Within GGA-PBEsol, a neutral vacant O site in CCTO (CaCu3Ti4O12) (O-rich) is found to have a defect formation energy of 2.81 eV. A neutral vacant O site in Ti9C2O4 [P-3c1, No. 165] (O-rich) was studied in r²SCAN, where its defect formation energy equals 5.47 eV. A neutral vacant Te site in NaSnSbTe3 [C2/m, No. 12] (Te-rich) was studied in r²SCAN+rVV10, where its defect formation energy equals 1.79 eV. A neutral vacant Nb site in Nb2Ga3 [Fdd2, No. 43] (Nb-rich) was studied in r²SCAN, where its defect formation energy equals 1.12 eV. Within r²SCAN+U, a neutral vacant Ni site in Ni2TiO4 [Fd-3m, No. 227] (Ni-rich) is found to have a defect formation energy of 4.55 eV. Within r²SCAN, a neutral O vacancy in perovskite YTiO3 [Pnma] (O-rich) is found to have a defect formation energy of 6.54 eV. A neutral vacant Se site in ErAsSe [Pnma, No. 62] (Se-rich) was studied in r²SCAN, where its defect formation energy equals 3.32 eV. A neutral N vacancy in TaON [C2/m] (N-rich) was studied in r²SCAN, where its defect formation energy equals 3.69 eV. A neutral O vacancy in PdSb2O6 [P-31m] (O-rich) was studied in r²SCAN, where its defect formation energy equals 3.54 eV. A neutral vacant Se site in BiSbSe3 [Pnma, No. 62] (Se-rich) was studied in HSE06+D3, where its defect formation energy equals 1.87 eV. A neutral vacant Se site in Cd2ZnSe3 [Imm2, No. 44] (Se-rich) was studied in r²SCAN+rVV10, where its defect formation energy equals 2.86 eV. A neutral vacant Se site in KPt2Se3 [P-3m1, No. 164] (Se-rich) was studied in r²SCAN, where its defect formation energy equals 2.82 eV.